Simulation summary

We ran r2SCAN on the B-doped (112̄3)[11̄00] symmetric tilt GB in hcp Ru (Γ = 1/0.83 atoms/nm²) (remark: this method missed its lab check) and found that its segregation energy from an interstitial site in bulk Ru (negative if bound) (most stable site) is -2.09 eV.
We ran RPBE on O at the coincidence interface of Ru(0001) with β-Si₃N₄(0001) (one solute per 1.58 nm² of interface, lattice-matched at 25:3 surface cells with a 30° twist, mismatch strain of 2.6% and 2.6% taken up by Si₃N₄) (remark: not checked against measurements; an idealized interface, with no sites tried inside the Si3N4) and found that its segregation energy from an interstitial site in bulk Ru (negative if bound) (most stable site) is -3.14 eV.
When N at the coincidence interface of Ru(0001) with Si-terminated 3C-SiC(111) (one solute atom per 0.76 nm², matched at 4:3 surface cells, rotated by 30°, SiC strained by 1.4% and 1.4%) is calculated with RPBE (remark: not checked against measurements; an idealized interface, with no sites tried inside the SiC), the segregation energy from an interstitial site in bulk Ru (negative if bound) (most stable site) is -1.79 eV.
When H segregated to the coincidence interface between Ru(0001) and O-terminated alpha-quartz SiO₂(0001) (one solute per 0.82 nm² of interface, lattice-matched at 13:4 surface cells with a 13.9° twist, mismatch strain of -0.9% and -0.9% taken up by SiO₂) is calculated with r2SCAN (remark: not checked against measurements; an idealized interface, with no sites tried inside the SiO2), the segregation energy from an interstitial site in bulk Ru (negative if bound) (most stable site) is -0.67 eV.